Calculated properties

Calculations on hexagonal HfMoSi (hafnium molybdenum silicide) (P-62m) with r²SCAN yield a volume of 16.4 Å3/atom.
Calculations on trigonal SrNiTeO6 (P312) with r²SCAN yield an average electron effective mass of 2.27 m0.
With r²SCAN, we obtain for orthorhombic YAlO3 (yttrium aluminum oxide) (Imma) (-3% uniaxial strain parallel to [100]) an E(ε) − E(0) of 10.86 meV atom⁻¹ and a σ (uniaxial, tension positive) of -11.67 GPa.
Calculations on monoclinic CsLaTi2O6 (cesium lanthanum titanium oxide) (C2/m) with r²SCAN yield a volume of 17.5 Å3/atom.
With PBEsol, we obtain for tetragonal AlW2Mo5 intermetallic (I4/mmm) (remark: without LO-TO splitting) an ω_max(Γ) of 324 cm⁻¹.
With PET-MAD-S 1.6 (machine-learned potential), we obtain for monoclinic TiNb5 intermetallic (C2/m) a ΔEf of 0.00 eV per atom.
Calculations on tetragonal TiSi4C5 (I-4) (+3.6% equibiaxial strain in (001)) with r²SCAN yield a lowest zone-center optical phonon frequency (negative if imaginary) of 294.8 cm⁻¹, an average electronic part of the relative permittivity of 8.978, a static refractive index n(0) averaged over directions of 2.996 and a birefringence (ne − no) of -0.065.
Calculations on tetragonal HfTiSb (hafnium titanium antimonide) (P4/nmm) with PET-MAD-S 1.6 (machine-learned potential) yield a bulk modulus B of 112 GPa.